formula & functional & result \\
\hline
antiperovskite Ti₃TlN & r²SCAN & maximum local magnetic moment 0.48 Bohr magnetons; saturation magnetisation μ_0M_s 0.00 T; abs(P(E_F)) 0.0 %; min(E_non-FM) − E_FM -14 meV per magnetic atom \\
Hf₂CS MAX phase & phonons alone in r2SCAN, at 300 K & r2SCAN electron mean free path at 300 K 22.0 nm \\